Computed values

antipolar Pbca ZrO₂ (001) slab in vacuum (6 cation layers), indexed with a = 10.1 Å, b = 5.3 Å, c = 5.1 Å, clean slab, 1 Zr replaced by Sr in the middle layers, with 1 O vacancy, per 53 Å² cell by LDA on r²SCAN+rVV10 geometries (remark: not checked against measurements; the doped film is only metastable; includes a rearrangement of a face) -> dopant solution energy (rocksalt SrO consumed, monoclinic ZrO₂ formed) 0.719 eV per Sr, absolute change on doping in the vacuum-level difference between the two faces 0.28 eV